α-rubidium azide was studied in DFT-r2SCAN, where its 11 component of the elastic stiffness tensor in Voigt notation equals 38.6 GPa, its 12 component of the elastic stiffness tensor in Voigt notation equals 16.2 GPa, its 13 component of the elastic stiffness tensor in Voigt notation equals 13.1 GPa, its 33 component of the elastic stiffness tensor in Voigt notation equals 30.1 GPa, its 44 component of the elastic stiffness tensor in Voigt notation equals 8.8 GPa and its 66 component of the elastic stiffness tensor in Voigt notation equals 13.6 GPa.

ZrGaBr7 (Pc, monoclinic) was studied in r2SCAN+rVV10, where its 44 component of the elastic stiffness tensor in Voigt notation equals 4.0 GPa, its 55 component of the elastic stiffness tensor in Voigt notation equals 3.8 GPa, its 66 component of the elastic stiffness tensor in Voigt notation equals 1.9 GPa, its 15 component of the elastic stiffness tensor in Voigt notation equals 0.3 GPa, its 25 component of the elastic stiffness tensor in Voigt notation equals 0.1 GPa and its 35 component of the elastic stiffness tensor in Voigt notation equals 1.2 GPa.

BiNi2La5 (I4/mcm, tetragonal) was studied in DFT-r2SCAN (remark: elastically unstable), where its 11 component of the elastic stiffness tensor in Voigt notation equals 47.0 GPa, its 12 component of the elastic stiffness tensor in Voigt notation equals 53.8 GPa, its 13 component of the elastic stiffness tensor in Voigt notation equals 39.1 GPa, its 33 component of the elastic stiffness tensor in Voigt notation equals 64.0 GPa, its 44 component of the elastic stiffness tensor in Voigt notation equals 0.0 GPa and its 66 component of the elastic stiffness tensor in Voigt notation equals 11.8 GPa.

Al2Fe8Si (C2/m, monoclinic) was studied in DFT-r2SCAN, where its 11 component of the elastic stiffness tensor in Voigt notation equals 320 GPa, its 12 component of the elastic stiffness tensor in Voigt notation equals 77.1 GPa, its 13 component of the elastic stiffness tensor in Voigt notation equals 59.8 GPa, its 22 component of the elastic stiffness tensor in Voigt notation equals 258 GPa, its 23 component of the elastic stiffness tensor in Voigt notation equals 81.4 GPa and its 33 component of the elastic stiffness tensor in Voigt notation equals 331 GPa.

Within DFT-r2SCAN, AlIrRuTi (F-43m, cubic) is found to have a 11 component of the elastic stiffness tensor in Voigt notation of 453 GPa, a 12 component of the elastic stiffness tensor in Voigt notation of 142 GPa and a 44 component of the elastic stiffness tensor in Voigt notation of 145 GPa.

Within DFT-r2SCAN, HfScCa2As4 (P2/m, monoclinic) is found to have a 11 component of the elastic stiffness tensor in Voigt notation of 124 GPa, a 12 component of the elastic stiffness tensor in Voigt notation of 39.0 GPa, a 13 component of the elastic stiffness tensor in Voigt notation of 53.3 GPa, a 22 component of the elastic stiffness tensor in Voigt notation of 125 GPa, a 23 component of the elastic stiffness tensor in Voigt notation of 53.4 GPa and a 33 component of the elastic stiffness tensor in Voigt notation of 114 GPa.

Within r2SCAN+U, FeCuAg2O4 (P2/m, monoclinic) is found to have a 46 component of the elastic stiffness tensor in Voigt notation of 0.0 GPa.

LaSr2SbO6 (R-3, rhombohedral) was studied in DFT-r2SCAN, where its 11 component of the elastic stiffness tensor in Voigt notation equals 221 GPa, its 12 component of the elastic stiffness tensor in Voigt notation equals 105 GPa, its 13 component of the elastic stiffness tensor in Voigt notation equals 76.8 GPa, its 33 component of the elastic stiffness tensor in Voigt notation equals 186 GPa, its 44 component of the elastic stiffness tensor in Voigt notation equals 44.6 GPa and its 14 component of the elastic stiffness tensor in Voigt notation equals -20.6 GPa.